DFT results

compound  system  method  remark  result
Ru(cod)(CO)3 adsorbed on Ru(0001) precovered with 10.1 H per nm²  1.59 nm² cell, cod: 1,5-cyclooctadiene  RPBE//rev-vdW-DF2  the same calculation in rev-vdW-DF2 missed its lab check on clean surfaces; a bond is so stretched that an adsorbate may be little more than its pieces; a ligand is bound by another atom than usual; the search may have missed a lower arrangement of the layer  adsorption energy (negative if bound) -0.63 eV; change in adsorption energy from the clean surface (positive if weaker) 0.70 eV
Ir(EtCp)(chd) adsorbed on Ir(211) precovered with 5.5 H per nm²  1.82 nm² cell, chd: 1,3-cyclohexadiene  RPBE//rev-vdW-DF2  the same calculation in rev-vdW-DF2 missed its lab check on clean surfaces; an adsorbate's ring lies on the surface, and has nearly left its metal  adsorption energy (negative if bound) -0.32 eV; change in adsorption energy from the clean surface (positive if weaker) 1.59 eV
N2 adsorbed on Rh(111) precovered with 1.9 (EtCp) per nm²  1.57 nm² cell  rev-vdW-DF2  this method missed its lab check on clean surfaces  adsorption energy (negative if bound) -0.64 eV
Si3H8 adsorbate on the Si termination of NbSi2(10-12) with an existing CH3O adlayer (7.8 CH3O nm⁻²)  1.53 nm² cell  optB88-vdW//rev-vdW-DF2  the same calculation in rev-vdW-DF2 missed its lab check on clean surfaces; the surface itself rearranges; an adsorbed state may be short-lived; it may split as it lands  adsorption energy (negative if bound) -0.52 eV
Al(acac)(CH3)2/Cu(111)  acac: acetylacetonate  rev-vdW-DF2  this method missed its lab check  adsorption energy (negative if bound) -0.72 eV; formation energy (against Al(s), CH4(g), H2O(g) and H2(g)) 3.95 eV
atomic N adsorbed on bare Si(111), with adatoms and rest atoms (2×2)  coverage 0.65 per nm²  r²SCAN+rVV10  this method missed its lab check  adsorption energy (negative if bound) -5.18 eV; adsorption energy (against half a free N2 molecule) -0.39 eV
H2O adsorbate on Si-terminated TaSi2(10-12) bearing 11.8 O atoms nm⁻²  1.53 nm² cell  optB88-vdW//rev-vdW-DF2  the same calculation in rev-vdW-DF2 missed its lab check on clean surfaces; the surface itself rearranges; the layer rearranges into a lower form than its reference  adsorption energy (negative if bound) -0.90 eV; change in adsorption energy from the clean surface (positive if weaker) -0.47 eV
CH3OH/Ni2Al3(10-11) (Al-terminated)  -  optB88-vdW//rev-vdW-DF2  the same calculation in rev-vdW-DF2 missed its lab check  adsorption energy (negative if bound) -0.96 eV; formation energy (against CH4(g), H2O(g) and H2(g)) 0.19 eV
H2O on the (321) surface of molybdenum precovered with 2.7 CH2CHCH2 species per nm²  1.11 nm² cell  RPBE//rev-vdW-DF2  the same calculation in rev-vdW-DF2 missed its lab check on clean surfaces; the layer rearranges into a higher form than its reference, and a lower one may exist  adsorption energy (negative if bound) 0.04 eV; change in adsorption energy from the clean surface (positive if weaker) 0.51 eV
Co(CH2CHCH2)(CO)3 adsorbed on the mixed cobalt/silicon-terminated (100) face of CoSi already covered with 5.1 CH3 species per square nanometer  1.56 nm² cell  RPBE//rev-vdW-DF2  the same calculation in rev-vdW-DF2 missed its lab check on clean surfaces  adsorption energy (negative if bound) 0.89 eV
SiH4 adsorbate on Si-terminated NiSi2(111) bearing 9.5 Cl atoms nm⁻²  1.15 nm² cell  rev-vdW-DF2  this method missed its lab check on clean surfaces; the surface itself rearranges  adsorption energy (negative if bound) -0.18 eV; change in adsorption energy from the clean surface (positive if weaker) 0.02 eV
NF3 on clean In0.5Ga0.5As(110)  coverage 0.69 per nm², intact  rev-vdW-DF2//r²SCAN+rVV10  the same calculation in r2SCAN+rVV10 missed its lab check; the alloy is an ordered stand-in; at best metastable, as a reacted form is lower in r2SCAN+rVV10  adsorption energy (negative if bound) -0.15 eV
SiH2Cl2 on alpha-Al2O3(0001) bearing 5.1 singly coordinated OH and 5.1 bridging OH per nm²  coverage 0.73 per nm², intact  rev-vdW-DF2//r²SCAN+rVV10  not checked against measurements; at best metastable, as a reacted form is lower in r2SCAN+rVV10  adsorption energy (negative if bound) -0.43 eV
AlH2(CH3)/NiAl(100) (Al-terminated)  -  r²SCAN+rVV10//rev-vdW-DF2  the same calculation in rev-vdW-DF2 missed its lab check  adsorption energy (negative if bound) -3.06 eV; formation energy (against Al(s), CH4(g) and H2(g)) -1.32 eV
SiH2I2 adsorbed on Ni/Si-terminated NiSi(111) precovered with 2.6 PF3 per nm²  1.16 nm² cell  optB88-vdW//rev-vdW-DF2  the same calculation in rev-vdW-DF2 missed its lab check on clean surfaces; it may split as it lands  adsorption energy (negative if bound) -0.58 eV
CO2 on clean GaAs(110)  coverage 0.74 per nm², intact  ωB97M-V//r²SCAN+rVV10  the same calculation in r2SCAN+rVV10 missed its lab check  adsorption energy (negative if bound) -0.35 eV
AlBr2I adsorbed on Al-terminated D023-ZrAl3(110)  -  rev-vdW-DF2  this method missed its lab check  adsorption energy (negative if bound) -2.49 eV; formation energy (against Al(s), HBr(g), HI(g) and H2(g)) -5.38 eV
CH3NCH2 adsorbate on Al-terminated Al3Ta(110) bearing 8.6 O atoms nm⁻²  1.4 nm² cell  RPBE//rev-vdW-DF2  the same calculation in rev-vdW-DF2 missed its lab check on clean surfaces; the surface itself rearranges; the layer has a lower arrangement that the search missed; the search may have missed a lower arrangement of the layer  adsorption energy (negative if bound) -1.09 eV
Al(Me-amd)I2 adsorbed on Al/Cu-terminated η2-CuAl(001) (axes b < c < a)  Me-amd: N,N'-dimethylacetamidinate  r²SCAN+rVV10//rev-vdW-DF2  the same calculation in rev-vdW-DF2 missed its lab check  adsorption energy (negative if bound) -2.75 eV; formation energy (against Al(s), CH4(g), NH3(g), HI(g) and H2(g)) -1.13 eV
Ru(CO)5 adsorbate on the Al/Ru-terminated RuAl(110) facet  -  rev-vdW-DF2  this method missed its lab check; a pose with a barely broken bond is lower; some starts fell apart, so it may be short-lived  adsorption energy (negative if bound) -4.25 eV; formation energy (against Ru(s), CH4(g), H2O(g) and H2(g)) 6.09 eV
CH3Br adsorbed on Sc/Si-terminated ScSi(010) (axes c < a < b)  -  rev-vdW-DF2  this method missed its lab check  adsorption energy (negative if bound) -0.73 eV; formation energy (against CH4(g), HBr(g) and H2(g)) 0.03 eV
Cu(dmap)2 adsorbed on Al-terminated θ-CuAl2(001) precovered with 10.9 O per nm²  1.83 nm² cell, dmap: 1-dimethylamino-2-propoxide  rev-vdW-DF2  this method missed its lab check on clean surfaces; the surface itself rearranges; the layer rearranges into a higher form than its reference, and a lower one may exist; an adsorbed state may be short-lived; it may split as it lands; the layer has a lower arrangement that the search missed  adsorption energy (negative if bound) -3.76 eV
MeOH adsorbed on α-cristobalite SiO2(101) with 4.9 NH2 per nm²  coverage 0.61 per nm², intact  ωB97M-V//r²SCAN+rVV10  not checked against measurements; the surface is metastable, as it has a lower form  adsorption energy (negative if bound) -0.57 eV
HfCp(NMe2)3 adsorbed on Ge(100)-(2×1), with one OH and one H on each dimer, and every OH on the same side of the row  coverage 0.78 per nm², intact  RPBE-D3//r²SCAN+rVV10  not checked against measurements; partly dissociated, with a bond stretched by over 18%; at best metastable, as a reacted form is lower in r2SCAN+rVV10  adsorption energy (negative if bound) -0.65 eV